DFT results

Compound & Functional & Remark & Valence band offset ΔE$_v$ (positive if lower in the top layer) [eV] \\
\hline
In2Se3-oct on TiNBr & r2SCAN+rVV10 with HSE06 band edges & this method failed a lab check: barrier for holes & -0.034 \\
vertical WSTe/W$_{0.75}$Mo$_{0.25}$Se$_2$ heterostructure of monolayers & r2SCAN+rVV10 with HSE06 band edges & this method failed a lab check: barrier for holes & -0.651 \\
vertical ZrSeS/HfS$_2$ heterostructure of monolayers & r2SCAN+rVV10 with HSE06 band edges & this method failed a lab check: barrier for holes & -0.626 \\
vertical W$_{0.25}$Mo$_{0.75}$Se$_2$/ZrNBr heterostructure of monolayers & r2SCAN+rVV10 with HSE06 band edges & this method failed a lab check: barrier for holes & -1.509 \\
vertical PtSTe/W$_{0.75}$Mo$_{0.25}$S$_2$ heterostructure of monolayers & r2SCAN+rVV10 with HSE06 band edges & this method failed a lab check: barrier for holes & -0.924 \\
vertical arsenene/In2Se3-oct heterostructure of monolayers & r2SCAN+rVV10 with HSE06 band edges & this method failed a lab check: barrier for holes & -1.002 \\
vertical In2Se3-oct/MoO$_3$ heterostructure of monolayers & r2SCAN+rVV10 with HSE06 band edges & unreliable, as it has next to no gap; this method failed a lab check: barrier for holes & -2.539 \\
vertical MoSSe/WSSe heterostructure of monolayers & r2SCAN+rVV10 with HSE06 band edges & this method failed a lab check: barrier for holes & 0.353 \\
vertical InSe/WSi$_2$N$_4$ heterostructure of monolayers & r2SCAN+rVV10 with HSE06 band edges & this method failed a lab check: barrier for holes & 0.749 \\
vertical ZrSSe/HfSe$_2$ heterostructure of monolayers & r2SCAN+rVV10 with HSE06 band edges & this method failed a lab check: barrier for holes & 0.433 \\
vertical PtSeS/PtTeS heterostructure of monolayers & r2SCAN+rVV10 with HSE06 band edges & this method failed a lab check: barrier for holes & 0.286 \\
vertical WSTe/MoSe$_2$ heterostructure of monolayers & r2SCAN+rVV10 with HSE06 band edges & this method failed a lab check: barrier for holes & -0.921 \\
vertical phosphorene/MoSeTe heterostructure of monolayers & r2SCAN+rVV10 with HSE06 band edges & this method failed a lab check: barrier for holes & 0.327 \\
vertical PtSeTe/W$_{0.25}$Mo$_{0.75}$Se$_2$ heterostructure of monolayers & r2SCAN+rVV10 with HSE06 band edges & this method failed a lab check: barrier for holes & -0.621 \\
InSe on GaSe & r2SCAN+rVV10 with HSE06 band edges & this method failed a lab check: barrier for holes & 0.106 \\
vertical ZrNBr/PtSSe heterostructure of monolayers & r2SCAN+rVV10 with HSE06 band edges & this method failed a lab check: barrier for holes & 1.025 \\